DFT results

Sb2V2P3Cl3 (Pmm2)
functional: DFT-PBEsol
mean density of states in a window of roughly ±0.2 eV centred on EF: 0.669 states/eV per atom
DOS spin polarization near EF: 39.90 %
maximum site-projected spin moment: 1.713 μ_B

ZrTiN2 (Pmmn)
functional: WC
mean density of states in a window of roughly ±0.2 eV centred on EF: 0.392 states/eV per atom

TaPtSi2 (Pmn21)
functional: DFT-PBE
mean density of states in a window of roughly ±0.2 eV centred on EF: 0.524 states/eV per atom

Sr2TiNbO6 (P4/mmm), -2% biaxial strain in the (001) plane
functional: DFT-PBE
mean density of states in a window of roughly ±0.2 eV centred on EF: 0.195 states/eV per atom
ΔE vs. the undeformed cell: 13.23 meV per atom
average in-plane stress (tensile positive): -8.279 GPa

Sn2CGe (P63mc), +2% biaxial strain in the (0001) plane
functional: DFT (r2SCAN)
mean density of states in a window of roughly ±0.2 eV centred on EF: 0.142 states/eV per atom

TaMo (R-3m), +4.5% biaxial strain in the (0001) plane
functional: rev-vdW-DF2
mean density of states in a window of roughly ±0.2 eV centred on EF: 0.844 states/eV per atom
ΔE vs. the undeformed cell: 67.43 meV per atom
average in-plane stress (tensile positive): 14.42 GPa

BaCd4La (F-43m)
functional: DFT-PBEsol
mean density of states in a window of roughly ±0.2 eV centred on EF: 0.673 states/eV per atom

MoSi3C4 (P3m1), +4.5% shear strain between [11-20] and [1-100]
functional: DFT (LDA)
mean density of states in a window of roughly ±0.2 eV centred on EF: 0.279 states/eV per atom

MoPtS4, sheet
functional: DFT (r2SCAN)
mean density of states in a window of roughly ±0.2 eV centred on EF: 0.755 states/eV per atom

MgGa3 (Pm-3m)
functional: DFT-PBEsol
mean density of states in a window of roughly ±0.2 eV centred on EF: 0.352 states/eV per atom
mean Fermi velocity ⟨vF⟩: 12.32 10⁵ m/s
Hill-averaged shear modulus GH: 15.06 GPa
Young's modulus (Voigt–Reuss–Hill average): 41.60 GPa
elastic modulus C11: 75.93 GPa
elastic modulus C12: 49.08 GPa

Fe (Fm-3m)
functional: LDA (VWN)
remark: doubtful
mean density of states in a window of roughly ±0.2 eV centred on EF: 1.640 states/eV per atom
mean Fermi velocity ⟨vF⟩: 3.738 10⁵ m/s

NiAs-type VS (P63/mmc)
functional: DFT-PBEsol
mean density of states in a window of roughly ±0.2 eV centred on EF: 0.701 states/eV per atom
mean Fermi velocity ⟨vF⟩: 3.688 10⁵ m/s